Computed values

* clean Ta(110), surface Ta atom (bonded to 10 Ta, and to Cl of the adsorbate; level with the adsorbate-free surface's top heavy atom; one of 4 alike) beside the adsorbed product of the step BCl3 → BCl2* + Cl*, adsorption density 0.81 nm⁻²: PBEsol ΔSCF on r²SCAN+rVV10 geometries (remark: its lab check passed, but had no case like this; the product may have lower forms) core-level Ta 4f7/2 binding energy (from the Fermi level, calibrated to one measured line) 22.00 eV, core-level Ta 4f7/2 binding-energy shift (relative to the substrate's own line) 0.43 eV